At the r²SCAN, with independent particles level, T′-La$_2$PdO$_4$ (I4/mmm) shows a k$_{film}$(193 nm) of 1.05, a film refractive index at 193 nm of 2.23 and a layer thickness d (OD = 3, λ = 193 nm) of 99 nm.
According to r²SCAN, with independent particles, Sc$_3$Mg$_2$Zr (P4/mmm) has a k$_{film}$(193 nm) of 2.12, a film refractive index at 193 nm of 0.91 and a layer thickness d (OD = 3, λ = 193 nm) of 54 nm.
According to r²SCAN, with independent particles, BaIrIn$_6$ (P4/mmm) has a k$_{film}$(193 nm) of 1.92 and a film refractive index at 193 nm of 0.87.
At the r²SCAN, with independent particles level, Fe$_5$Co (Cmmm) shows a k$_{film}$(193 nm) of 1.64, a film refractive index at 193 nm of 0.82 and a layer thickness d (OD = 3, λ = 193 nm) of 70 nm.